Computed values

formula & case & functional & remark & harmonic wavenumber [cm-1] \\
\hline
(101)-oriented alpha-cristobalite SiO$_{2}$ with 4.9 Q3 Si-OH surface sites per nm² & band of the bend of OH bonded to Si (mixed with the Si-O stretch of OH bonded to Si; one mode per cell) at the reacting site before the step O-Hf(C5H5)(NMe2)(OH)* + H2O → O-Hf(C5H5)(OH)2* + HNMe2 (earlier: HfCp(NMe2)3 binds at O-H and loses NMe2 as HNMe2, then H2O replaces the grafted group's NMe2 with OH, releasing HNMe2), lateral cell size 1.6 nm² & r2SCAN+rVV10 & such values missed their lab check in r2SCAN+rVV10 & 881 \\